Calculated properties

DFT (r2SCAN) predicts that trigonal CdPO3 [P-31m, no. 162] has an electron effective mass m* of 0.43 m0.
r2SCAN+rVV10 predicts that tetragonal Tl2NiSiSe4 [I4/mcm, no. 140] has an electron effective mass m* of 0.40 m0.
DFT (r2SCAN) gives orthorhombic Zn3BeS4 [Pmm2, no. 25] an electron effective mass m* of 0.27 m0.
DFT (r2SCAN) gives double perovskite Cs2AgAsCl6 an electron effective mass m* of 0.36 m0.
DFT (r2SCAN) predicts that sulvanite-type Cu3TaSe4 has an electron effective mass m* of 1.10 m0.
r2SCAN+rVV10 gives trigonal Bi2Mg2Te5 [P-3m1, no. 164] an electron effective mass m* of 0.26 m0.
r2SCAN+rVV10 gives trigonal Pb3SnS3I2 [P3m1, no. 156] an electron effective mass m* of 0.39 m0.
HSE06 with spin-orbit coupling where it matters gives ZnMoN2 [P63mc] (carriers: both) an electron effective mass m* of 0.58 m0.
DFT (r2SCAN) gives hexagonal Na3P [P63/mmc, no. 194] an electron effective mass m* of 0.15 m0.
DFT (r2SCAN) gives monoclinic Sr2CdZn3P4 [Pm, no. 6] an electron effective mass m* of 0.29 m0.
r2SCAN+rVV10 predicts that monoclinic K2PdI2Br4 [C2/m, no. 12] has an electron effective mass m* of 0.14 m0.
r2SCAN+D4 gives monoclinic ZrNbS6 [Pm, no. 6] an electron effective mass m* of 0.82 m0.
r2SCAN+rVV10 gives trigonal LiYAg2P2 [P-3m1, no. 164] an electron effective mass m* of 0.23 m0.
DFT (r2SCAN) predicts that monoclinic AgP8I [Pm, no. 6] has an electron effective mass m* of 0.26 m0.
DFT (r2SCAN) predicts that tetragonal BaSrSnO4 [I4mm, no. 107] has an electron effective mass m* of 0.39 m0.
r2SCAN+rVV10 gives NbSeS3 [P-1] an electron effective mass m* of 0.72 m0.
DFT (r2SCAN) gives hexagonal MoTeSe [P63mc, no. 186] an electron effective mass m* of 0.58 m0.
DFT (r2SCAN) predicts that LiSb3O8 [P21/c] has an electron effective mass m* of 0.35 m0.
DFT (r2SCAN) gives orthorhombic ZnInPS [Pmn21, no. 31] an electron effective mass m* of 0.14 m0.
r2SCAN+D4 gives monoclinic AgI [Pc, no. 7] an electron effective mass m* of 0.26 m0. Measurements on AgI (phase not stated) find an electron mass of 0.53 m_e (weighted average over directions).
r2SCAN+D4 gives CdZrBr6 [P-31c] an electron effective mass m* of 2.33 m0.
r2SCAN+rVV10 gives rhombohedral B2SeS [R3m, no. 160] an electron effective mass m* of 0.43 m0.
DFT (r2SCAN) predicts that trigonal SnI2 [P-3m1, no. 164] has an electron effective mass m* of 0.37 m0.
DFT (r2SCAN) predicts that LuCd2InS4 [P-3m1] has an electron effective mass m* of 0.22 m0.